Task: estimate the LDA + Kubo-Greenwood on PBEsol geometries result for randomly distributed substitutional I on Al sites in aluminum in Fm-3m (N_defects/N_sites = 2.9/100, static ions, directional average) (remark: many defects may have changed form on relaxing; a cell changed shape, which a film might not allow).
Answer: residual resistivity ρ_0 9.6 uOhm cm and residual resistivity per unit defect concentration 3.3 μΩ cm per % of sites

Q: What does LDA + Kubo-Greenwood on PBEsol geometries give for a-W30Si45C25 (liquid-quenched, without atomic vibrations) (remark: the same calculation in r2SCAN missed its lab check on glasses; glasses richer in Si come out far too low; some light atoms bonded to each other; a learned potential made the glass)?
A: The residual resistivity is 275 uOhm cm.

Q: What does LDA + Kubo-Greenwood on PBEsol geometries give for randomly distributed substitutional Mo on Ni sites in nickel monoaluminide in Pm-3m (11.8 defects per 100 lattice sites, i.e. 24% of the Ni sublattice, static lattice, directionally averaged)?
A: The residual resistivity ρ_0 is 120 uOhm cm and the residual resistivity per unit defect concentration is 10 μΩ cm per % of sites.

Task: estimate the r2SCAN + Kubo-Greenwood on PBEsol geometries result for randomly distributed substitutional Ag on W sites in tungsten in Im-3m (N_defects/N_sites = 6.0/100, static ions, directional average) (remark: spin-orbit coupling, which is left out, would probably raise it).
Answer: residual resistivity ρ_0 44.5 uOhm cm and residual resistivity per unit defect concentration 7.4 μΩ cm per % of sites

Q: What does LDA + Kubo-Greenwood on PBEsol geometries give for amorphous Ru54Si36O10 (melt-quenched, atoms at rest) (remark: the same calculation in r2SCAN missed its lab check on glasses; its elements have begun to separate, so it may depend on the cell's size; a learned potential made the glass)?
A: The residual resistivity is 238 uOhm cm.

Task: estimate the LDA + Kubo-Greenwood on PBEsol geometries result for randomly distributed substitutional W on Ir sites in iridium in Fm-3m (N_defects/N_sites = 12.0/100, static ions, directional average) (remark: spin-orbit coupling, which is left out, would probably raise it).
Answer: residual resistivity ρ_0 27.3 uOhm cm and residual resistivity per unit defect concentration 2.3 μΩ cm per % of sites

Task: estimate the PBEsol + Kubo-Greenwood result for disorder due to antisite defects in vanadium disilicide in P6_222 (order parameter η = 0.76 (η = 1 ordered, η = 0 random), parallel initial spins, ions fixed, isotropic average, Mott two-current model (channel conductivities added)) (remark: not checked against measurements; spin mixing could raise it; the host has few or slow carriers, so it may be off severalfold).
Answer: residual resistivity ρ_0 205 uOhm cm

Task: estimate the LDA + Kubo-Greenwood on PBEsol geometries result for antisite disorder in YSi in Cmcm (long-range order parameter 0.75, where 1 is ordered and 0 random, atoms at rest, averaged over directions) (remark: not checked against measurements; the lattice partly rebuilt itself on relaxing; a cell changed shape, which a film might not allow).
Answer: residual resistivity ρ_0 218 uOhm cm